Ir1 La1 Sr1 (P3m1, No. 156) by TPSS → electronic density of states near the Fermi level (within about 0.2 eV) 0.484 states/eV per atom
3R-NbSe2 (R3m, No. 160), (0001) plane strained biaxially by -0.5% by BEEF-vdW → electronic density of states near the Fermi level (within about 0.2 eV) 0.951 states/eV per atom, mean Fermi velocity ⟨v_F⟩ 2.198 10⁵ m/s, strain energy E_s 0.731 meV per atom, ⟨σ_∥⟩ (tension positive) -0.866 GPa
Nb1 Pt1 (P4/mmm, No. 123) by DFT-r2SCAN → electronic density of states near the Fermi level (within about 0.2 eV) 0.555 states/eV per atom, mean Fermi velocity ⟨v_F⟩ 6.451 10⁵ m/s, free-carrier plasma energy averaged over all directions 6.663 eV, in-plane Drude plasma frequency 6.833 eV, Drude plasma energy ħω_p along the c axis 6.309 eV, orientation-averaged ρλ product 8.458 10⁻¹⁶ Ω m²
Al7 Ba2 Mg1 (P-4m2, No. 115) by DFT-PBEsol (remark: doubtful) → electronic density of states near the Fermi level (within about 0.2 eV) 0.284 states/eV per atom
As1 Eu2 P3 Pd4 (Amm2, No. 38) by DFT-r2SCAN → electronic density of states near the Fermi level (within about 0.2 eV) 0.727 states/eV per atom, spin polarization near E_F 53.96 %, maximum spin magnetic moment on a single atom 6.767 Bohr magnetons
ordered VS1.5Te0.5 (P3m1, No. 156) by DFT-PBEsol → electronic density of states near the Fermi level (within about 0.2 eV) 0.539 states/eV per atom, spin polarization near E_F 22.42 %, maximum spin magnetic moment on a single atom 1.237 Bohr magnetons
W3P (Pm-3n) by DFT-HSE06 → electronic density of states near the Fermi level (within about 0.2 eV) 0.555 states/eV per atom
Ru3 Zr5 (P4/mmm, No. 123), [110] axis strained uniaxially by -2.25% by r2SCAN+SOC → electronic density of states near the Fermi level (within about 0.2 eV) 0.641 states/eV per atom, strain energy E_s 4.699 meV per atom, applied uniaxial stress (σ > 0 for tension) -3.602 GPa
Mo1 Si1 (Pm-3m, No. 221) by DFT-r2SCAN → electronic density of states near the Fermi level (within about 0.2 eV) 1.082 states/eV per atom, mean Fermi velocity ⟨v_F⟩ 4.767 10⁵ m/s
Cu1 Li1 Ti4 (Cmmm, No. 65), fixed Zr4LiCu cell by DFT-PBEsol → electronic density of states near the Fermi level (within about 0.2 eV) 0.906 states/eV per atom
Al1 Mo3 Nb3 Sn1 (R3, No. 146) by DFT-r2SCAN → electronic density of states near the Fermi level (within about 0.2 eV) 0.619 states/eV per atom
NbVW (P-3m1) by DFT-HSE06 → electronic density of states near the Fermi level (within about 0.2 eV) 0.856 states/eV per atom
Au1 Pb1 Sb1 (F-43m, No. 216) by DFT-PBEsol → electronic density of states near the Fermi level (within about 0.2 eV) 0.308 states/eV per atom, mean Fermi velocity ⟨v_F⟩ 7.292 10⁵ m/s, G_Hill 14.28 GPa, VRH Young's modulus 40.20 GPa, elastic constant C11 112.4 GPa, elastic constant C12 53.04 GPa
Mg1 Sc1 Zr1 (P4/nmm, No. 129) by HISS → electronic density of states near the Fermi level (within about 0.2 eV) 0.550 states/eV per atom
SrNi2As2 (I4/mmm), +1.5% biaxial strain in the (100) plane by optB88-vdW → electronic density of states near the Fermi level (within about 0.2 eV) 0.646 states/eV per atom, strain energy E_s 3.540 meV per atom, ⟨σ_∥⟩ (tension positive) 1.952 GPa
Ga6 La1 Rh1 (P4/mmm, No. 123) by DFT-PBEsol → electronic density of states near the Fermi level (within about 0.2 eV) 0.335 states/eV per atom, G_Hill 41.10 GPa, VRH Young's modulus 107.7 GPa, elastic constant C11 154.5 GPa, elastic constant C12 52.89 GPa, elastic constant C13 72.27 GPa
Co2 Cu2 Ni1 Pt1 (P4/mmm, No. 123), (001) plane strained biaxially by +0.5% by DFT-r2SCAN → electronic density of states near the Fermi level (within about 0.2 eV) 0.716 states/eV per atom, spin polarization near E_F -51.86 %, maximum spin magnetic moment on a single atom 2.052 Bohr magnetons, strain energy E_s 0.479 meV per atom, ⟨σ_∥⟩ (tension positive) 1.137 GPa
La4Al2O (I4/mmm) by DFT-PBEsol → electronic density of states near the Fermi level (within about 0.2 eV) 0.960 states/eV per atom, G_Hill 13.33 GPa, VRH Young's modulus 37.07 GPa, elastic constant C11 113.0 GPa, elastic constant C12 33.87 GPa, elastic constant C13 38.46 GPa
S1 Se2 Te1 Zr2 (Cm, No. 8), [010] axis strained uniaxially by -0.5% by HSE06+D3(BJ) → electronic density of states near the Fermi level (within about 0.2 eV) 0.044 states/eV per atom, strain energy E_s 0.224 meV per atom, applied uniaxial stress (σ > 0 for tension) -0.532 GPa
η-AuSn4 (Ccce, No. 68), (010) plane strained biaxially by +0.8% by DFT-r2SCAN → electronic density of states near the Fermi level (within about 0.2 eV) 0.411 states/eV per atom, strain energy E_s 1.021 meV per atom, ⟨σ_∥⟩ (tension positive) 0.594 GPa
Hf1 Mo1 S3 Te1 (P3m1, No. 156) by r2SCAN+rVV10 → electronic density of states near the Fermi level (within about 0.2 eV) 0.301 states/eV per atom
Bi2 N1 O1 Sc4 Zr2 (I4/mmm, No. 139) by DFT-r2SCAN → electronic density of states near the Fermi level (within about 0.2 eV) 0.710 states/eV per atom, G_Hill 28.47 GPa, VRH Young's modulus 78.68 GPa, elastic constant C11 232.3 GPa, elastic constant C12 59.09 GPa, elastic constant C13 71.89 GPa
Ba2 Ga1 Zn3 (Pmm2, No. 25) by DFT-r2SCAN (remark: doubtful: it relaxed to a cell whose proportions differ from the given one's by over 8%) → electronic density of states near the Fermi level (within about 0.2 eV) 0.883 states/eV per atom
AlB2-type ZrB2, (10-10) plane strained biaxially by -0.5% by DFT-r2SCAN → electronic density of states near the Fermi level (within about 0.2 eV) 0.098 states/eV per atom, strain energy E_s 0.988 meV per atom, ⟨σ_∥⟩ (tension positive) -3.103 GPa